Simulation summary

Hf3TiSe4Te4 in P3m1, #156, Sc_Hf defect (next to 3 Se and 3 Te), sublattice concentration 1/9
functional: rVV10
electronic DOS in a window of about ±0.4 eV centered on the Fermi energy: 0.346 states/eV per atom

D019 Ti3Al, Sc_Ti defect, sublattice concentration 1/18
functional: MS0
calculated highest occupied to lowest unoccupied eigenvalue gap: 0.000 eV

TaVGe in Pnma, #62
functional: DFT-HSE06
B_0: 213 GPa

B2 PdIn, Hf_In defect, sublattice concentration 1/16
functional: DFT-r2SCAN
electronic DOS in a window of about ±0.4 eV centered on the Fermi energy: 0.361 states/eV per atom

VFeSb in P63/mmc, (11-20) surface, 6.5 Å film
functional: DFT-r2SCAN
remark: doubtful
calculated energy band gap: 0.00 eV

Mg6ZnGa in Fmmm, #69, Au_Mg defect (next to 2 Ga, 8 Mg and 2 Zn), sublattice concentration 1/24
functional: r²SCAN+SOC
remark: doubtful: it includes the strain energy of another functional's geometry
ΔE_sub: -0.92 eV

Cu5Hg2Al in Fmmm, #69
functional: DFT-PBEsol
V/N: 14.0 Å³/atom

TiCo in Pnma, #62, neutral V_Ti defect, cobalt-rich, 32 atoms/cell
functional: DFT-r2SCAN
formation enthalpy: 2.66 eV